{"formula": "tetragonal IrRhPt₁₀", "sg": "No. 139", "case": "pressurized to 3 GPa", "xc": "GGA-PBEsol", "remark": "without LO-TO splitting", "ω_max(Γ) [1/cm]": 215}